According to ωB97M-V/SMD//B3LYP-D4 with no outer waters, aqueous [Sc(C6H4O2)(OH)(H2O)3] (distorted octahedral, singlet, ligand bound by 2 phenolic O; ligand, in any protonation state: catecholate) has a WBO for the Sc–phenolic O bond of the ligand of 0.55, a WBI(Sc–OH) of 0.75, a min. Sc–O(aqua) Wiberg bond order (WBO) of 0.26 and a max. WBI(Sc–OH2) of 0.29.